With DFT-r2SCAN, we obtain for YPd4As2(201) [#136] an E_surf of 1.18 J m-2. Calculations on Ag2SnSeS2 [#36] (gap: HSE06, wavelength: 589, thickness: 500) with r²SCAN with independent particles and HSE06's gap, where absorption reaches 1 per μm yield a photon energy at α = 1 × 10⁴ cm⁻¹ of 1.08 eV. With r²SCAN+U, we obtain for ScCr2SbO8 [Cm] a density of 4.78 g cm⁻³ and an E_compound − E_competing phases of 247 meV per atom. With r²SCAN+D4, we obtain for HgSb2 [#164] a density of 6.59 g cm⁻³, an E_compound − E_competing phases of 101 meV per atom and a total DOS at the Fermi energy of 0.05 per eV per atom. With r²SCAN, from the optical spectrum, we obtain for WRe2B [Cmcm] a free-carrier plasma energy of 4.33 eV. Calculations on Y2Ni2Al [Immm] with DFT-r2SCAN yield a G of 37 GPa and a modulus of elasticity in tension of 99 GPa. Calculations on YGe3 [#63] with DFT-PBEsol yield a net spin moment of 0.00 Bohr magnetons per atom. Calculations on NaNbO2 [#194] with DD-r²SCANH with spin-orbit coupling yield a difference between the lowest direct and fundamental band gaps (E_dir − E_g) in DD-r2SCANH of 0.07 eV. With r²SCAN+rVV10, we obtain for Li2HgBi(101) [#139] an E_surf of 0.58 J m-2. Calculations on TbMn2Ge2 [#139] with DFT-r2SCAN yield a density of 7.59 g cm⁻³, an E_compound − E_competing phases of -47 meV per atom and a total DOS at the Fermi energy of 0.49 per eV per atom. Calculations on La3BiTe2 [#164] with DFT-r2SCAN yield a width of the hyperbolic energy window of 0.00 eV, a CIE 1976 a,b chroma of 5, a CIE 1976 lightness (L*) of 59, an a* (redness/greenness) of 2, a CIE b* of -4 and a plasma energy (minimum over polarisation directions) of 3.31 eV. With DFT-r2SCAN, we obtain for WC-type MoN [#187] a second-largest principal plasma energy ħω_p as a fraction of the largest of 0.85, an integrated solar absorptance A_sol of an optically flat surface of 33 %, a daylight transmittance at a film thickness of 10 nm of 54 %, a plasmonic FOM (−Re ε/Im ε) at 532 nm of 0.00, a reflectance at 532 nm of 37 % and a reflectance difference between polarizations at 532 nm of 18 points.